Computed values

In–P bond cleavage in InCl$_2$(H$_2$O)-PH$_2$ (a cluster model of InP) by H$_3$PO$_4$ in aqueous solution, 3 additional explicit H₂O, etchant at 1 mol L⁻¹, path starting with binding of the new group at the metal center by r²SCAN-D4/SMD//B3LYP-D4 (remark: this method missed its lab check; the change with temperature is unreliable; the metal has fewer neighbors than in many solids, so may react far more easily than its film; the metal may hold too few waters; ωB97M-V's barriers on metals are below measured ones) → common logarithm of the transition-state theory (TST) rate per bond per second in 1 molar etchant at 80 °C 5.7, common logarithm of the transition-state theory (TST) rate per bond per second in 1 molar etchant at 160 °C 5.1
amorphous Si$_3$N$_4$ with 4.3 NH$_2$ and 4.3 NH per 100 Å² of surface, reaction N-H* + HfCp(OMe)3 → N-Hf(C5H5)(OMe)2* + MeOH (HfCp(OMe)3 = (cyclopentadienyl)trimethoxohafnium) at a full inhibitor layer of acetic acid (bound by AcOH + NH2* → C2H3O2* + NH3; 4.3 per nm²), 1.16 nm² supercell by rev-vdW-DF2//r²SCAN+rVV10 (remark: not checked against measurements; its edge-sharing tetrahedra may be unusually reactive; one patch of a glass that a learned potential made; the slab has a lower form) → E$_{TS}$ relative to the separated reactants 0.86 eV, reaction barrier from the adsorbed state 1.46 eV, inhibitor-induced shift in transition-state energy (inhibited minus uninhibited surface, each at its best site) 1.23 eV, ΔE$_{rxn}$ (separated reactants → adsorbed products) 0.81 eV, overall reaction energy, separated reactants to separated products 0.85 eV
TiN(111)/o-Hf$_{0.5}$Zr$_{0.5}$O$_2$/TiN(111) capacitor with 5.6 excess O atoms/nm², Ti atom (bonded to 3 N at 2.08 to 2.23 Å, 1 C at 2.09 Å and 2 O at 2.18 to 2.19 Å; bonded to the added C; in the electrode's outer plane that the polarization points away from) at C on O's site (1.4 Å outside the electrode's outer plane that the polarization points away from) in a stack by r²SCAN ΔSCF (remark: atoms' shifts narrowly missed their lab check; one small model of the interface; the oxide has a head-to-head domain wall) → Ti 2p core-level shift relative to the same atom in the defect-free structure -0.02 eV
RhAl in Pm-3m, free-standing 1.12 nm thick (111) film, 13 atomic layers, both faces Al-terminated, 300 K, current along [1-21] by PBEsol + non-self-consistent spin-orbit coupling on rescaled r²SCAN geometries (remark: not checked against measurements) → ballistic electrical conductance per unit transverse length 8.32 G₀/nm, conductance per unit cross-section in the ballistic limit 0.578 ×10¹⁵ S/m², Sharvin conductance per unit area relative to the bulk value 1.32, CRTA conductivity divided by the bulk value at identical τ 0.923
6.25 cat.% Al-doped tetragonal HfO$_2$ (P42/nmc) with 1.56% compensating plus 3.12% uncompensated vacancies on the O sites, no applied stress, one SQS realization with cell contents Hf$_{30}$Al$_2$O$_{61}$ by r²SCAN+rVV10 (remark: the tetragonal cell is distorted, and is tetragonal only on average) → density ρ 10.151 g/cm³, effective frequency of the polar lattice vibrations 272 cm^-1
fcc Rh(111)/bcc Ta(110)/fcc Rh(111) sandwich with 2 atomic layers of Ta, bottom layer first, near-coincidence cell with 11, 9 and 11 surface unit cells, strain no more than 0.4%, twist angles between neighbouring crystals' close-packed directions θ$_1$ = 5°, θ$_2$ = 5°, parallel lead orientations (no twin) by DFT (PBEsol) (remark: the same calculation in r2SCAN missed its lab check; an idealized interface) → work of adhesion between the tantalum and the upper rhodium 5.78 J/m²
α-cristobalite SiO2(101) with 4.9 OCH3 per nm², reaction OMe* + BuSH → SBu* + MeOH (BuSH = butanethiol), 1.63 nm² cell, gas at 10 Pa by transition-state theory on HSE06-D3(BJ)//r²SCAN+rVV10 (remark: r2SCAN+rVV10 missed its lab check on sticking probabilities) → Arrhenius E$_a$ of the reaction from the adsorbed state at 250 °C 1.94 eV, base-10 logarithm of the unimolecular rate constant from the adsorbed state in s⁻¹ at 250 °C -7.5, common logarithm of the rate coefficient for the reverse process (per second) at 250 °C -3.3, log10 of the reactive sticking coefficient at 250 °C -20.8
S at the bcc Mo Σ9 (221)[1$\bar{1}$0] symmetric tilt GB, one segregated atom for every 0.89 nm² of boundary by RPBE (remark: the same calculation in r2SCAN missed its lab check) → solute binding energy at the most stable site relative to a substitutional site in bulk Mo, negative if bound -2.38 eV
a-InGaZnO (In:Ga:Zn = 2:1:1), O atom (bonded to 1 In, 1 Ga and 1 Zn at 1.85 to 2.11 Å), pristine, quenched model 2 by DFT (r2SCAN) (remark: such values missed their lab check; a learned potential made the glass) → C_Q (e²qQ/h) of ¹⁷O 5.19 MHz, EFG asymmetry parameter η 0.47
otherwise H-covered Si(001)-2×1 with rebonded SB steps, reaction SiH3CH3(g) → SiH2CH3* + H* (dissociative adsorption; SiH2CH3 goes to the Ge atom and H to the Si atom) at two neighbouring rebonded atoms at a step's foot (bare Si and bare Ge), 4.73 nm² cell by HSE06-D3(BJ)//r²SCAN+rVV10 (remark: r2SCAN+rVV10 missed its lab check on barriers) → energy barrier measured from the adsorbed state 0.27 eV, E$_{TS}$ relative to separated reactants -0.41 eV, reverse barrier 2.08 eV
gaseous CF3SO3H⁺, doublet, cation of: trifluoromethanesulfonic acid by ωB97X-D3(BJ) → C-F bond distance 1.276 Å, distance between C and S 2.316 Å, shortest bond distance r(S–O) 1.411 Å, greatest internuclear distance among the sulfur–oxygen bonds 1.545 Å, O-H bond distance 0.979 Å
hydroxylated m-ZrO$_2$($\bar{1}$11) slab carrying 4.5 bridging OH per nm², bis(ethylcyclopentadienyl)ruthenium adsorbed, 1.33 nm² supercell by transition-state theory on ωB97M-V//r²SCAN+rVV10 (remark: not checked against measurements) → Arrhenius E$_{des}$ for intact molecular desorption at 250 °C 1.07 eV, lg(k$_{des}$/s⁻¹), molecular desorption, T = 150 °C 5.0, lg(k$_{des}$/s⁻¹), molecular desorption, T = 250 °C 7.4, lg(k$_{des}$/s⁻¹), molecular desorption, T = 350 °C 9.1, lg(k$_{des}$/s⁻¹), molecular desorption, T = 450 °C 10.3
Al at the coincidence interface of Cu(111) with C-terminated 3C-SiC(-1-1-1), one solute atom per 0.72 nm², matched at 13:9 surface cells, rotated by 13.9°, SiC strained by -1.4% and -1.4% by RPBE (remark: the same calculation in r2SCAN missed its lab check; an idealized interface, with no sites tried inside the SiC; includes a transfer of charge that parted faces wouldn't have) → Rice-Wang change in work of separation per solute atom, solute on the SiC fracture surface (negative if embrittling) -1.25 eV
non-polar orthorhombic (Pbcn) HfO2 with Ba on 6.25% of the cation sites and compensating vacancies on 3.12% of the O sites, stress-free, one quasi-random Hf30Ba2O62 cell by r²SCAN+rVV10 → cell volume divided by the number of cation sites 35.75 Å^3
glassy InGaZnO$_4$, In atom (bonded to 5 O at 2.07 to 2.37 Å), pristine, quenched model 3 by DFT (r2SCAN) (remark: such values missed their lab check, which had only other elements; a learned potential made the glass) → ¹¹⁵In quadrupole coupling C_Q (eQV_zz/h) 156 MHz, EFG asymmetry parameter η 0.79
gas-phase reaction SiCl3(CH2CH2CH3) + Si(NH2)3 → SiCl2(CH2CH2CH3) + SiCl(NH2)3, second reactant: a molecular model of a K centre, which is a threefold Si with an unpaired electron; surface modeled: silicon nitride by ωB97X-D3(BJ) → reaction entropy ΔS$_r$ (298 K, 1 bar) 3.8 J/(mol K), reaction zero-point energy change ΔE$_{ZPE}$ 2.9 kJ/mol
gas-phase reaction [BiI3]2 → 2 BiI3 by ωB97M(2)//PBE0-D3(BJ) (remark: not checked against measurements) → ΔH$_{diss}$ at 298 K 49.9 kJ/mol
amorphous Ta$_2$O$_5$ with 4.7 OH nm⁻² after the reaction O-H* + MoF$_6$ → O-MoF$_5$* + HF, H2 adsorbed, 1.27 nm² supercell by r²SCAN+rVV10 (remark: one patch of a glass that a learned potential made; the precursor's own reaction is doubtful; the slab has a lower form) → dipole moment change per cell upon adsorption (positive end outward = positive) 0.04 e Å, zero-point energy (ZPE) contribution to the adsorption energy 0.06 eV, adsorption entropy ΔS$_{ads}$ at 250 °C and 1 bar, harmonic approximation -73 J/(mol K)
P21/c-HfO$_2$, lattice-matched to the polar phase's (011) plane under -2% biaxial strain, in its own preferred orientation by energy by DFT (LDA) (remark: not checked against measurements) → energy relative to the polar orthorhombic Pca2_1 film -36.7 meV per formula unit
interstitial O in amorphous In-Zn oxide (In:Zn = 5:1), at a site where it rests at charge 0 as a peroxide ion, with O bonded to In at 2.26 Å, In at 2.33 Å, and O bonded to Zn at 2.06 Å, In at 2.29 Å, In at 2.36 Å by HISS (remark: a learned potential made the glass; not checked against measurements, and a related check on crystals missed; a single hole may be bound too weakly; one site in one model) → E$_c$ − ε(0/1-) 0.42 eV, E$_c$ − ε(1-/2-) 1.31 eV, ε(0/1-) − E$_v$ 2.22 eV, ε(1-/2-) − E$_v$ 1.33 eV
wurtzite AlN co-doped with Zn (8.33% of cation sites) and Hf (8.33% of cation sites), no applied stress, one SQS realization with cell contents Al$_{40}$Zn$_4$Hf$_4$N$_{48}$ by r²SCAN+rVV10 → mean Born effective charge of Al, ⊥ c 2.58 e, average Born effective charge of Al along the c axis 2.73 e, mean Born effective charge of Zn, ⊥ c 1.80 e, average Born effective charge of Zn along the c axis 1.98 e, mean Born effective charge of Hf, ⊥ c 3.51 e, average Born effective charge of Hf along the c axis 4.19 e
SiFI adsorbed on Ru/Si-terminated CsCl-type RuSi(110) by r²SCAN+rVV10//rev-vdW-DF2 (remark: the same calculation in rev-vdW-DF2 missed its lab check) → E$_{form}$ using HF, SiH$_4$, HI and H$_2$ gases as references -3.17 eV
bare rutile SnO2(110), ordered monolayer of the thiol C4H10S (R-SH → RS* + H*, R = butyl, H* on a surface anion) by optB88-vdW on rev-vdW-DF2 geometries (remark: this kind of calculation missed its lab check; sensitive to the slab's thickness; at one density or more, the slab's gap closes, so charge may pass between its sides) → energetically most favorable coverage on a per-molecule basis (out of 2.33, 3.11 and 4.66) 2.33 molecules/nm²
SiMe3Cl adsorbed on bare α-Al2O3(0001), coverage 0.73 per nm², reacted: split into SiC3H9 (on O) and Cl (on Al), 1 Si-Cl bond opened by ωB97M-V//r²SCAN+rVV10 (remark: not checked against measurements; other products may be lower) → reactive adsorption energy E$_{ads}$ vs. gas-phase adsorbate (more negative = stronger binding) -2.18 eV
gaseous PFCl, name: chlorofluorophosphorus by ωB97M-V without VV10//ωB97X-D3(BJ) → μ$_{tot}$ 0.87 D
reaction Ru(C2H5)Cp(CO)2* → Ru(cyclo[CCHCHCHCH])(C2H5)(CO)2* + H* on Ru(0001) precovered with 3.1 C2H5 per nm², surface cell area 1.59 nm² by harmonic transition-state theory on optB88-vdW//rev-vdW-DF2 (remark: the same calculation in rev-vdW-DF2 missed its lab check on clean surfaces' barriers; may be too fast, as any rise to the separated fragments isn't counted) → log10 of the forward rate constant in s⁻¹ at 200 °C 7.2, log10 of the forward rate constant in s⁻¹ at 300 °C 8.2, log10 of the forward rate constant in s⁻¹ at 400 °C 8.9, log₁₀ of the reaction probability per gas-surface collision at 300 °C, without blocking by the layer 0.0
bare W(110), reaction Si(nPr)(OMe)3 → Si(nPr)(OMe)2* + OMe* (Si(nPr)(OMe)3 = trimethoxy(propyl)silane), 1.13 nm² cell, gas at 10 Pa by transition-state theory on r²SCAN+rVV10 (remark: this method missed its lab check on sticking probabilities) → common logarithm of the rate coefficient for the reverse process (per second) at 250 °C 4.8, log10 of the reactive sticking coefficient at 250 °C 0.0
amorphous ternary oxide containing indium and zinc in a mole ratio of 1 to 2, O atom (bonded to 2 In and 2 Zn at 1.99 to 2.24 Å), pristine, quenched model 1 by HSE06 on r²SCAN geometries (remark: such values missed their lab check; a learned potential made the glass) → C_Q (e²qQ/h) of ¹⁷O -2.94 MHz
lone palladium atom on a free-standing one-layer 1T-SnS$_2$ membrane with one missing S atom in the top face by RPBE on r²SCAN+rVV10 geometries (remark: the same calculation in r2SCAN+rVV10 missed its lab check) → E$_b$ at the lowest-energy site, relative to the free atom (positive = bound) 3.23 eV, relative energy of the permeation transition state (reference: isolated atom) -1.70 eV, ΔE$_{min}$ (ref. adatom on pristine sheet) -0.85 eV, energy at the through-sheet saddle point with respect to an adatom on the defect-free sheet 0.68 eV
pristine AlN(10$\bar{1}$0), etch step SF4(g) → 2 F (each on 1 Al) + SF2 (on 1 N) (SF4 breaking its S-F bond), 0.93 nm² surface cell by HSE06-D3(BJ)//r²SCAN+rVV10 → calculated initial thin-slab band gap including surface states 3.89 eV, vacuum-aligned HOMO level of the starting slab -6.34 eV, E$_{LUMO}$ (slab, before reaction, vs. vacuum) -2.45 eV, calculated energy gap E$_g$ of the thin slab with its surface states after reaction, before product desorption 3.98 eV
IrAl in Pm-3m, free-standing 0.49 nm diameter [110] nanowire, 6 atoms per repeat, as Al3Ir3, 300 K, current along the wire by PBEsol + non-self-consistent spin-orbit coupling on rescaled r²SCAN geometries (remark: not checked against measurements; functionals differ widely on its moments; its moments gain little, and may vanish with more k-points; very sensitive to the Fermi level) → ballistic conductance for a Fermi level shift of -0.2 eV 2.22 G₀, ballistic conductance for a Fermi level shift of -0.1 eV 2.13 G₀, ballistic conductance for a Fermi level shift of +0.1 eV 2.49 G₀, ballistic conductance for a Fermi level shift of +0.2 eV 2.44 G₀
OH/H-terminated Ge(100)-(2×1) (one of each per dimer, all OH on the same side of the dimer row), band of the antisymmetric C-H stretch of CH3 bonded to N (the highest in wavenumber of 3 such; one mode per cell) at the reacting site after the step O-H* + Hf(NEtMe)4 → O-Hf(NEtMe)3* + HNEtMe, cell area 1.3 nm² by r²SCAN+rVV10 (remark: the product may have lower forms) → wave number (harmonic) 3094 cm^-1, anharmonic vibrational frequency in the Morse approximation 2958 cm^-1, harmonic wavenumber ν̃ of the deuterated analogue (D instead of H) 2288 cm^-1